First-principles data

Compound & System & Functional & Remark & Result \\
\hline
substitutional C on an O site near the amorphous SiO$_2$/amorphous InGaZnO$_4$ interface & in the amorphous InGaZnO$_4$, 1.7 Å away from interface 1 & TASK & one site in one model; the glass itself may hold the carrier; the same calculation in HSE06 missed its lab check & thermodynamic charge-state transition energy (-1/-2) measured from the valence band top of amorphous InGaZnO$_4$ 2.46 eV \\
V_O with 2 N substituting for 2 adjacent O, near the amorphous Al$_2$O$_3$/amorphous InGaZnO$_4$ interface & in the amorphous Al$_2$O$_3$, 1.2 Å away from interface 1 & HSE & one site in one model; the glass itself may hold the carrier; includes a wider rearrangement of the stack; an unsure charge correction; this method missed its lab check & thermodynamic charge-state transition energy (+5/+4) measured from the valence band top of amorphous InGaZnO$_4$ 0.99 eV \\